First-principles data

Pd₂CrO₆ (P-1)
functional: HSE06
computed energy band gap: 1.53 eV

ScMnRh₂ (Fm-3m)
functional: r²SCAN
computed energy band gap: 0.00 eV

Rb₃Cd₂SbO₆ (C2/m)
functional: r²SCAN
computed energy band gap: 2.31 eV

Sr₂MnTaO₆ (C2/m)
functional: HSE06
computed energy band gap: 2.49 eV

Ca₂NiCu₃ (P6₃/mmc)
functional: r²SCAN
computed energy band gap: 0.00 eV

CoSnSb (Pmn2₁)
functional: r²SCAN
computed energy band gap: 0.00 eV

Ba3In2Ga2Ge4 (P-3m1)
functional: r²SCAN
computed energy band gap: 0.00 eV

V₃SnC (Cmcm)
functional: r²SCAN
computed energy band gap: 0.00 eV

CsAg₃Br₆ (P1)
functional: HSE06
computed energy band gap: 0.07 eV

CrV₃O₉ (C2/c)
functional: HSE06
computed energy band gap: 3.14 eV

ZnMoO₄ (C2/m)
functional: HSE06
computed energy band gap: 4.93 eV
measured: ZnMoO4 (wolframite, P2/c): band gap = 3.22 eV

EuCmO₄ (R-3m)
functional: HSE06
computed energy band gap: 0.00 eV

Mo₂OCl₈ (C2/m)
functional: HSE06
computed energy band gap: 0.90 eV

RbPb2NpBr8 (P2/m)
functional: r2SCAN+U
computed energy band gap: 2.50 eV

Li6MgH8 (Fm-3m)
functional: r²SCAN
computed energy band gap: 4.33 eV

LiTlPuCl₆ (P-31c)
functional: HSE06
computed energy band gap: 1.83 eV

CsAg₃Cl₄ (Cmmm)
functional: HSE06
computed energy band gap: 2.27 eV

C13H9ClN2O2S (P-1)
functional: HSE06
computed energy band gap: 3.27 eV

AgMnBrCl₆ (C2)
functional: HSE06
computed energy band gap: 1.09 eV

ordered Sr₀.₅Ca₀.₅SnP (P4mm)
functional: HSE06
computed energy band gap: 0.00 eV

Na₂HPO₄ (P2₁/c)
functional: HSE06
computed energy band gap: 6.76 eV

Ba₅Sb₃O (I4/mcm)
functional: HSE06
computed energy band gap: 0.55 eV

In(SH)S (Pmn2₁)
functional: HSE06
computed energy band gap: 1.91 eV

CeCd₂MnO₆ (P2₁/c)
functional: HSE06
computed energy band gap: 3.32 eV